Computed values

compound  space group  system  theory  remark  result
reaction Si2H6* → SiH3SiH2* + H* on Rh(211) precovered with 1.7 hfac per nm²  -  1.78 nm² cell, hfac: hexafluoroacetylacetonate  RPBE//rev-vdW-DF2  an adsorbed state may be short-lived; only a state on top of the layer, and a chemisorbed one may have been missed; it may split as it lands; the layer has a lower arrangement that the search missed; the search may have missed a lower arrangement of the layer; the saddle is mainly another motion than the bond's breaking; the reactant is unbound in this method, so this means little  activation barrier from the adsorbed reactant 0.87 eV
RuTi  Pm-3m  vacancy-mediated migration of Si, at a Ru lattice site with a paired Ru vacancy, rich limits bounded by the pure elements or by spontaneously forming vacancies, no competing compounds included  RPBE on r2SCAN geometries  the same calculation in r2SCAN missed its lab check; a structure wasn't relaxed in its final electronic state; an upper bound; diffusion in real samples may be far faster  activation energy of diffusion with equilibrium vacancies (Ru-rich) 6.05 eV; activation energy of diffusion with equilibrium vacancies (Ti-rich) 4.57 eV
InP  F-43m  primary knock-on phosphorus atom, 144-atom simulation box at 0 K, one trajectory at recoil energy 15.7 eV, 4 bonded In neighbours, knock-on along [0.17 -1 0.01] at 48° to the direction towards one of them, In atom 4.6 Å forward along the recoil axis and 1.7 Å off it  RPBE on r2SCAN geometries  not checked against measurements  potential energy over the perfect crystal's (at the trajectory's highest frame) 11.79 eV
Mg:HfO2, tetragonal P42/nmc, 3.12% cation-site substitution with 1.56% compensating and 1.56% additional uncompensated O-site vacancies  -  zero external stress, random alloy modelled by one Hf31MgO62 SQS  PBEsol  not checked against measurements; the tetragonal cell is distorted, and is tetragonal only on average  shortest edge of the pseudocubic cell 5.047 Å; middle edge of the pseudocubic cell 5.048 Å; longest edge of the pseudocubic cell 5.152 Å
hydroxylated (101) face of α-cristobalite SiO2 with 4.9 OH nm⁻² present as single silanols  -  gain peak (mostly the O-H stretch of hydrogen-bonded OH bonded to Si; the lower in wavenumber of 2 such) in the infrared difference spectrum (after less before, reacting groups only, field normal to the surface, 20 cm-1 line width) of the step Sn-O-H* + HfCl4 → Sn-O-HfCl3* + HCl (earlier: SnCl4 binds at O-H and loses Cl as HCl, then H2O replaces the grafted group's Cl with OH, releasing HCl (three times)), A_cell = 1.6 nm²  r2SCAN+rVV10  not checked against measurements; the product may have lower forms  infrared intensity gained (per cell, as that of one line of the same height) 99 km/mol
hydroxylated monoclinic HfO2(-111), with 2.3 terminal OH and 2.3 bridging OH per nm²  -  reaction O-H* + SiBr4 → O-SiBr3* + HBr (first ligand exchange), 1.31 nm² cell  r2SCAN+rVV10  not checked against measurements; other bonds change too  reaction energy (from the separated reactants to the separated products) -0.96 eV; desorption energy of the gaseous product -0.02 eV
gas-phase oxidative addition IrCp + H2O → IrHCp(OH)  -  -  ωB97X-D3(BJ)  -  Hirshfeld charge on the Ir in the product 0.15 e
a-InGaZnO4 (cooling rate 3 K/ps)  -  In atom (bonded to 5 O; 3.82 Å from the defect) at an O vacancy (charge 0; the missing O was bonded to 2 In and 2 Zn; nearest metals In at 1.9 Å, In at 1.9 Å, Zn at 2.2 Å, Zn at 2.3 Å and Ga at 3.4 Å)  HSE06 on r2SCAN geometries  such values missed their lab check, which had only other elements; a learned potential made the glass  quadrupole coupling C_Q of ¹¹⁵In -268 MHz
gas-phase oxidative addition WCp2 + H2O → WHCp2(OH)  -  -  transition-state theory with Eckart tunneling on ωB97M-V//ωB97X-D3(BJ)  this method missed its lab check on rates; needs a change of spin, so may be far slower; another path, which needs no crossing of spins, may set the rate; may be far slower at low pressure; strong spin-orbit coupling is left out  log10 of the rate constant in cm³ molecule⁻¹ s⁻¹ (100 °C, singlet path, high-pressure limit) -18.1; log10 of the rate constant in cm³ molecule⁻¹ s⁻¹ (200 °C, singlet path, high-pressure limit) -17.2; log10 of the rate constant in cm³ molecule⁻¹ s⁻¹ (300 °C, singlet path, high-pressure limit) -16.6; log10 of the rate constant in cm³ molecule⁻¹ s⁻¹ (400 °C, singlet path, high-pressure limit) -16.1
bare Ti(0001)  -  C atom (in C4H10NSi; bonded to 3 H and N; one of 2 alike) of reacted SiMe2(NMe2)2 (split into C4H10NSi (on Ti), 2 × H (on Ti) and C2H6N (on Ti)), coverage 0.84 per nm²  PBEsol ΔSCF on r2SCAN+rVV10 geometries  not checked against measurements; other products may be lower; the hole is probably overscreened in this small cell; a charge-transfer final state, so the main line may lie higher  core-level C 1s binding-energy shift (relative to C bonded to 3 H and N in gaseous SiMe2(NMe2)2, after adding the adsorbate-free surface's work function) -0.49 eV
amorphous oxide with a metal composition of In:Ga:Zn = 1:1:4  -  Zn atom (bonded to 4 O and 1 H; to 4 O without the defect; 2.17 Å from the defect) at interstitial H (charge -1; as H on metal; nearest metals Zn at 1.9 Å, In at 1.9 Å, Zn at 2.2 Å, Zn at 2.5 Å and Zn at 3.2 Å)  LAK on r2SCAN geometries  such values missed their lab check; a learned potential made the glass; usually not the lowest form at this charge; includes a lasting rearrangement of the glass  quadrupole coupling C_Q of ⁶⁷Zn -11.2 MHz
ordered AlSb0.75As0.25  P-43m  Ba-on-Al substitution (Ba_Al), atomically ordered alloy  DD-RSH-CAM  this method missed its lab check  lowest stable charge -1 e
reaction Al(CH3)2Cl* → Al(CH3)2* + Cl* on Al-terminated Al3Ta(110) precovered with 8.6 CH3O per nm²  -  lateral cell area: 1.4 nm²  r2SCAN+rVV10//rev-vdW-DF2  the same calculation in rev-vdW-DF2 missed its lab check on clean surfaces' barriers; the layer has a lower arrangement that the search missed; the saddle has no imaginary mode on a rigid slab; the surface itself rearranges; the layer rearranges into a higher form than its reference, and a lower one may exist; it binds differently on the clean surface; the clean surface's value is doubtful  energy of the transition state less that on the clean surface, both relative to the gas 2.57 eV
gas-phase silylation NbH3Cp2 + Si2H6 → NbH2(SiH3)Cp2 + SiH4  -  -  transition-state theory with Eckart tunneling on r2SCAN-D4//ωB97X-D3(BJ)  not checked against measurements  log10 of the rate constant in cm³ molecule⁻¹ s⁻¹ (100 °C, high-pressure limit) -40.4; log10 of the rate constant in cm³ molecule⁻¹ s⁻¹ (200 °C, high-pressure limit) -34.9; log10 of the rate constant in cm³ molecule⁻¹ s⁻¹ (300 °C, high-pressure limit) -31.4; log10 of the rate constant in cm³ molecule⁻¹ s⁻¹ (400 °C, high-pressure limit) -28.8
Ti-doped m-Hf0.5Zr0.5O2 (P21/c), 12.5 cat% Ti  -  in-plane lattice fixed to the polar phase's (001) plane at -2% biaxial strain, most stable orientation of this phase, one Hf14Zr14Ti4O64 special quasirandom structure  r2SCAN+rVV10  -  mean Bader charge of Ti 2.35 e; mean Bader charge of Hf 2.71 e; mean Bader charge of Zr 2.67 e; mean Bader charge of O -1.32 e
monoclinic ZrO2  P21/c  defect pair of a Ca-on-Zr substitution and a Ti-on-Zr substitution (Ca_Zr–Ti_Zr), charge -1, spin 1/2, about C1 symmetry, nucleus: Zr with 7 O at 1.99 to 2.35 Å, 2.19 Å from the atom with the most spin  r2SCAN on HSE06 geometries  this charge is never the stable one; the isotropic part lacks core polarization; in a test radical the isotropic part was over 25% off the all-electron value  axial ⁹¹Zr hyperfine coupling b (A∥ = a + 2b) -0.61 MHz
Cu2O(111) (clean surface)  -  surface Cu atom (bonded to H and O; 0.9 Å below the adsorbate-free surface's top heavy atom) beside reacted SiH2(NEt2)2 (split into C8H21N2Si (on Cu and O) and H (on Cu)), at a coverage of 0.81/nm²  HSE06 ΔSCF on r2SCAN+rVV10 geometries  its lab check passed, but had no case like this; another termination may be more stable; the surface is metastable, as it has a lower form; includes a rearrangement of the slab; other products may be lower; less sure for a transition metal in a compound  core-level Cu 2p3/2 binding-energy shift (relative to the substrate's own line) 0.55 eV
reaction cyclo[CH2CH2CH2CHCHCH]* → chd* + H* on Si/Ti-terminated Ti5Si3(0001)  -  chd: 1,3-cyclohexadiene  optB88-vdW//rev-vdW-DF2  not checked against measurements; the program warned about an electronic state  reaction energy (each species adsorbed separately) -1.06 eV
gas-phase dissociative ionization e⁻ + Pt(CO)3(NMe3) → Pt(CO)2(NMe3) + CO⁺ + 2 e⁻  -  -  r2SCAN-D4//ωB97X-D3(BJ)  not checked against measurements  thermochemical threshold energy at 0 K 14.80 eV
short-circuited TiB2(0001)/Pca2_1-Hf0.5Zr0.5O2(001)/TiB2(0001) heterostructure with each electrode terminated by its Ti plane  -  8 cation layers thick, ordered alloy, AlB2-type TiB2 strained to match the film, abrupt interfaces, single domain, polarization relative to cubic fluorite  RPBE on r2SCAN+rVV10 geometries  the same calculation in HSE06 missed its lab check; a band edge is near the Fermi level in r2SCAN+rVV10, so carriers may spill into the film; electrons in the film probably pin an interface's barrier  electron barrier (interface that the polarization points toward) 0.11 eV
4H-SiC  P63mc  B on C's site next to Ge on Si's site, 4H polytype, charge +1, spin 1, on the hexagonal site of Si and the quasi-cubic site of C, about C1 symmetry, nucleus: Ge with 3 C at 1.94 to 1.96 Å and 1 B at 2.04 Å, part of the defect, 2.04 Å from the atom with the most spin  PBEsol on HSE06 geometries  the ground state is unsure; the isotropic part lacks core polarization  isotropic ⁷³Ge hyperfine coupling a 0.43 MHz; axial ⁷³Ge hyperfine coupling b (A∥ = a + 2b) -3.21 MHz
an N vacancy with added O near the interface of SiO2 on Si3N4  -  1.1 Å into the amorphous SiO2 from interface 1  r2SCAN  one site in one model; the defect moves or rebonds away from this site; its rebonding leaves an atom further out short of a bond; not checked against measurements  passivation reaction energy (negative if exothermic) exchanging atoms with O2 molecules (Fermi level at mid-gap of amorphous Si3N4) -3.80 eV; passivation reaction energy (negative if exothermic) from H2O, releasing H2 (Fermi level at mid-gap of amorphous Si3N4) -1.32 eV
a-In-Zn-O (cation ratio In:Zn = 1:1)  -  In atom (bonded to 5 O; to 6 O without the defect; 3.79 Å from the defect) at an O vacancy (charge +2; the missing O was bonded to 1 In and 2 Zn; nearest metals Zn at 2.1 Å, Zn at 2.1 Å, In at 2.5 Å, In at 3.4 Å and Zn at 3.5 Å)  r2SCAN  not checked against measurements; a learned potential made the glass; without the cell's charged background, about 0.2 eV higher per unit of positive charge; with the core hole its sign may differ  initial-state In 1s binding-energy shift (relative to its element's mean in the defect-free film) 0.07 eV; initial-state In 1s binding-energy shift (relative to the same atom without the defect) -0.13 eV
substitutional Be on the Ta site in amorphous Ta75Si25  -  site-averaged  RPBE on r2SCAN geometries  not checked against measurements; a learned potential made the glass; sites were chosen for an easy hop of the host's atom  binding energy to a neighbouring Ta vacancy (positive if they attract) -0.03 eV; barrier to hop into a neighbouring Ta vacancy 0.51 eV; activation energy of the vacancy hop relative to Ta's own (barrier difference less binding) 0.08 eV